Computed values

DFT (PBEsol) predicts that a sheet of ZrSnS4 has an electron affinity of 6.31 eV.
r2SCAN meta-GGA predicts that a sheet of In2SeS (+0.5% biaxial strain in its plane) (remark: doubtful) has an electron affinity of 4.43 eV.
DFT (PBEsol) predicts that a two-dimensional crystal of SSeZr (biaxial in-plane strain ε = +1%) (remark: doubtful) has an electron affinity of 5.21 eV.
PBE0 gives a sheet of Ga6Te3Se2S (+1.5% uniaxial strain along a shortest lattice vector) (remark: doubtful) an electron affinity of 3.94 eV.
HSE06@PBE predicts that a two-dimensional crystal of stannous oxide has an electron affinity of 2.72 eV.
DFT (PBE) predicts that a two-dimensional crystal of platinum diselenide has an electron affinity of 4.38 eV.
DFT-LDA predicts that a two-dimensional crystal of MoO₆W (biaxial in-plane strain ε = +1%) (remark: doubtful) has an electron affinity of 8.90 eV.
r2SCAN meta-GGA gives a two-dimensional crystal of vanadium(III) oxide chloride an electron affinity of 5.55 eV.
DFT (PBE) gives a two-dimensional crystal of zirconium(IV) sulfide an electron affinity of 5.27 eV.
r2SCAN meta-GGA predicts that a two-dimensional crystal of BiSb₅Sn₃Te₁₂ has an electron affinity of 4.20 eV.
HSEsol gives a two-dimensional crystal of GePt₃Se₄ (remark: doubtful) an electron affinity of 5.25 eV.
PBE0@PBE gives a two-dimensional crystal of O₆SSn₃ (fixed Pb₃SO₆ cell) an electron affinity of 3.00 eV.
DFT (PBEsol) predicts that a two-dimensional crystal of Mo₂SSe₃ (remark: doubtful) has an electron affinity of 3.73 eV.
DFT (PBEsol) predicts that a two-dimensional crystal of sodium hexachloroniobate (biaxial in-plane strain ε = -3%) has an electron affinity of 5.27 eV.
DFT-LDA predicts that a sheet of GeS has an electron affinity of 3.88 eV.
HSE06@PBE predicts that a sheet of SnSSe (remark: doubtful) has an electron affinity of 5.01 eV.
r2SCAN+rVV10 gives a two-dimensional crystal of Cl₄HgZn an electron affinity of 4.94 eV.
HSE06 hybrid DFT gives a two-dimensional crystal of Ge₂Sc₂Se₅ an electron affinity of 4.57 eV.
DFT-LDA gives a sheet of AlBAs2 an electron affinity of 3.80 eV.
DFT (PBEsol) gives a two-dimensional crystal of bismuth(III) telluride (biaxial in-plane strain ε = +1%) an electron affinity of 4.59 eV.
MS2 gives a two-dimensional crystal of MoS₄W an electron affinity of 4.28 eV.
DFT (PBE) predicts that a two-dimensional crystal of bismuth trisulfide (ε = +6% along the shortest lattice translation, zero transverse strain) has an electron affinity of 5.73 eV.
DFT (PBE) predicts that a two-dimensional crystal of Ge₃Se₄Sn (biaxial in-plane strain ε = +0.8%) (remark: doubtful) has an electron affinity of 3.32 eV.
HSE06 hybrid DFT predicts that a two-dimensional crystal of CrPSe₄ has an electron affinity of 4.82 eV.